Simulation summary

formula & space group & functional & remark & energy of mixing from Ge and Si in the Fd-3m structure [meV/atom] \\
\hline
Si3Ge5 & P-43m & HSE06 & doubtful: it includes the strain energy of another functional's geometry & 15.72 \\